single Mn atom on unsupported pristine monolayer hexagonal BN at 2% equibiaxial tensile strain by r2SCAN+rVV10 (remark: not checked against measurements) -> barrier to pass through the sheet from where it lands 5.59 eV
one Ta atom on free-standing monolayer 1T-SnS2 with two S vacancies, one in each face and as close as they can be by RPBE on r2SCAN+rVV10 geometries (remark: not checked against measurements; a trap on the path costs more to leave) -> barrier to pass through the sheet from where it lands 0.59 eV
one Cr atom on free-standing monolayer 1H-MoS2 with two S vacancies, one in each face and as close as they can be, at 2% biaxial tension by RPBE on r2SCAN+rVV10 geometries (remark: not checked against measurements; the top is a crossing of two electronic states; assumes that the spin changes freely) -> barrier to pass through the sheet from where it lands 1.99 eV
single Cs atom on S-deficient freestanding monolayer 1T-TiS₂, with a closest pair of S atoms removed from the top and bottom surfaces by r2SCAN+rVV10 (remark: not checked against measurements; the empty opening is metastable; assumes that the spin changes freely) -> barrier to pass through the sheet from where it lands 3.50 eV
single Sr atom on freestanding GaSe monolayer with one Se vacancy in the top Se layer by HSE06+rVV10 on r2SCAN+rVV10 geometries (remark: not checked against measurements; from below, a trap on the path costs more to leave) -> barrier to pass through the sheet from where it lands (from above) 1.53 eV, barrier to pass through the sheet from where it lands (from below) 1.25 eV
one Se atom on suspended monolayer hexagonal BN with a single B vacancy, its 3 rim atoms substituted with O by r2SCAN+rVV10 (remark: r2SCAN+rVV10 missed the one such barrier measured; bonds of the sheet break open; the atom probably desorbs more easily than it passes) -> barrier to pass through the sheet from where it lands 3.57 eV